First-principles data

1. 4H-carborundum, Be_Si-Be_Si, 4H polytype, charge -1, spin 1/2, on the hexagonal site of Si and the hexagonal site of Si, about C1 symmetry, nucleus: C with 4 Si at 1.88 to 1.93 Å, 2.96 Å from the atom with the most spin: PBEsol on HSE06 geometries isotropic ¹³C hyperfine coupling a 7.95 MHz, axial ¹³C hyperfine coupling b (A∥ = a + 2b) 6.18 MHz, net spin on the atom (in its Voronoi cell) 0.058 electrons
2. diamond (carbon), Mg_C-C_i, charge -1, spin 1/2, about Cs symmetry, nucleus: C with 4 C at 1.50 to 1.56 Å, 2.17 Å from the atom with the most spin, mean of 2 alike: PBEsol on HSE06 geometries isotropic ¹³C hyperfine coupling a 40.8 MHz, axial ¹³C hyperfine coupling b (A∥ = a + 2b) 3.91 MHz, net spin on the atom (in its Voronoi cell) 0.035 electrons
3. α-aluminium oxide, C_O-Cl_O, charge 0, spin 1/2, about C1 symmetry, nucleus: C with 4 Al at 1.90 to 1.97 Å, part of the defect and with the most spin: DD-PBE0 on HSE06 geometries isotropic ¹³C hyperfine coupling a 40.9 MHz, axial ¹³C hyperfine coupling b (A∥ = a + 2b) 65.4 MHz, net spin on the atom (in its Voronoi cell) 0.738 electrons